TiGeSi in Fdd2 by DFT (r2SCAN) -> unscreened plasma frequency 5.15 eV, square root of the mean-square Fermi velocity 6.41 ×10⁵ m/s, resistivity–mean free path product (ρλ) 12.9 ×10⁻¹⁶ Ω m², minimum unscreened plasma frequency 4.97 eV, highest plasma frequency ωp in any direction 5.30 eV, product of resistivity and electron mean free path along the most favourable axis 11.3 ×10⁻¹⁶ Ω m²
Cs4PbCl6 in R-3c by r2SCAN+rVV10 -> average QTAIM charge of Cs 0.86 e, average QTAIM charge of Pb 1.27 e, average QTAIM charge of Cl -0.79 e
Ti2Ag in Cmcm by DFT (r2SCAN) -> first-neighbor distance r(Ag–Ag) 2.84 angstrom, first-neighbor distance r(Ti–Ti) 2.84 angstrom
CaCoF5 in P21/c by r2SCAN+U -> average on-site plus induced spin moment μs per Co 4 μ_B